We ran DFT (r2SCAN) on Zn4Ta2O9 [P-3c1] and found that its shear modulus is 57 GPa and its Young's modulus is 155 GPa.

We ran DFT (r2SCAN) on SnTa2O6 [P31m] and found that its shear modulus is 31 GPa and its Young's modulus is 79 GPa.

When CsTi10Ge10Sb10 [I4/mmm] is calculated with r2SCAN+rVV10, the shear modulus is 61 GPa and the Young's modulus is 150 GPa.

When orthorhombic potassium orthophosphate [Pnma] is calculated with DFT (r2SCAN), the shear modulus is 15 GPa and the Young's modulus is 40 GPa.